Computed values

Compound	Space group	Functional	Remark	Enthalpy of formation [eV atom⁻¹]
Sr3CdS4	Pm-3m, cubic	rev-vdW-DF2	-	-1.89
HgTl2SnI4	C2/m, monoclinic	DFT (PBEsol)	-	-0.61
Zn3Al	P63/mmc	DFT-LDA	doubtful: it includes the strain energy of another functional's geometry	0.06
VMoP2	P-3m1	MACE-MPA-0 (machine-learned potential)	-	-0.72